First-principles data

An O atom (bonded to 2 Ga and 2 Zn at 1.83 to 2.21 Å) in non-crystalline In–Ga–Zn oxide with [In]:[Ga]:[Zn] = 1:3:6 (pristine structure from quench run 2) was studied in r2SCAN with semicore states (remark: such values missed their lab check; a learned potential made the glass), where its quadrupole coupling C_Q of ¹⁷O equals -3.06 MHz.
Within r2SCAN meta-GGA, an O atom (bonded to 2 In and 1 Ga; 2.77 Å from the defect) at an O vacancy holding one H (charge +1; as H on metal; the missing O was bonded to 1 In and 2 Ga; nearest metals Ga at 1.8 Å, In at 1.9 Å, Ga at 2.2 Å, Ga at 3.6 Å and Ga at 3.7 Å) in non-crystalline In–Ga–Zn oxide with [In]:[Ga]:[Zn] = 1:2:1 (remark: such values missed their lab check; a learned potential made the glass; includes a lasting rearrangement of the glass) is found to have a quadrupole coupling C_Q of ¹⁷O of 5.22 MHz and a field-gradient asymmetry η of 0.68.
An O atom (bonded to 1 In, 1 Ga and 1 Zn; 2.87 Å from the defect) at an O vacancy (charge +2; the missing O was bonded to 1 In and 3 Zn; nearest metals Zn at 2.2 Å, In at 2.3 Å, Zn at 2.5 Å, Zn at 2.5 Å and Zn at 3.4 Å) in non-crystalline In–Ga–Zn oxide with [In]:[Ga]:[Zn] = 3:1:2 was studied in LAK on r2SCAN geometries (remark: such values missed their lab check; a learned potential made the glass), where its quadrupole coupling C_Q of ¹⁷O equals 5.21 MHz.
An O atom (bonded to 2 In, 1 Ga and 1 Zn; 3.32 Å from the defect) at an O vacancy (charge +2; the missing O was bonded to 1 In and 2 Ga; nearest metals Ga at 2.6 Å, In at 2.7 Å, Ga at 2.8 Å, Zn at 3.3 Å and Ga at 3.3 Å) in non-crystalline In–Ga–Zn oxide with [In]:[Ga]:[Zn] = 2:1:2 was studied in HSE06 on r2SCAN geometries (remark: such values missed their lab check; a learned potential made the glass), where its quadrupole coupling C_Q of ¹⁷O equals 3.27 MHz.
An O atom (bonded to 1 In and 3 Zn; 3.73 Å from the defect) at interstitial H (charge +1; as a hydroxyl; nearest metals Zn at 2.3 Å, Zn at 2.4 Å, Zn at 2.4 Å, Zn at 2.5 Å and Zn at 2.9 Å) in amorphous In-Zn oxide (In:Zn = 1:5) was studied in r2SCAN meta-GGA (remark: such values missed their lab check; a learned potential made the glass; includes a lasting rearrangement of the glass), where its quadrupole coupling C_Q of ¹⁷O equals -2.18 MHz and its field-gradient asymmetry η equals 0.34.
Within LAK on r2SCAN geometries, an O atom (bonded to 2 In and 2 Zn at 2.01 to 2.31 Å) in amorphous In-Zn oxide (In:Zn = 1:1) (defect-free, quenched sample 2) (remark: such values missed their lab check; a learned potential made the glass) is found to have a quadrupole coupling C_Q of ¹⁷O of 2.85 MHz.
Within LAK on r2SCAN geometries, an O atom (bonded to 2 In and 2 Zn; 2.90 Å from the defect) at an O vacancy holding one H (charge +1; as H on metal; the missing O was bonded to 2 In, 1 Ga and 1 Zn; nearest metals Ga at 2.0 Å, In at 2.3 Å, Zn at 2.3 Å, In at 2.4 Å and Zn at 3.3 Å) in InGaZnO4 (amorphous) (remark: such values missed their lab check; a learned potential made the glass) is found to have a quadrupole coupling C_Q of ¹⁷O of 2.30 MHz.
Within LAK on r2SCAN geometries, an O atom (bonded to 1 In, 1 Ga and 1 Zn; 2.85 Å from the defect) at an O vacancy holding one H (charge -1; as H on metal; the missing O was bonded to 2 Ga and 1 Zn; nearest metals Ga at 1.6 Å, Zn at 2.0 Å, In at 3.0 Å, Zn at 3.2 Å and Zn at 3.4 Å) in non-crystalline In–Ga–Zn oxide with [In]:[Ga]:[Zn] = 1:1:2 (remark: such values missed their lab check; a learned potential made the glass; it may ionize in a larger cell; metals trap two of the electrons, and in HSE06 such forms are almost never as stable as charge +1; includes a lasting rearrangement of the glass) is found to have a quadrupole coupling C_Q of ¹⁷O of 5.17 MHz.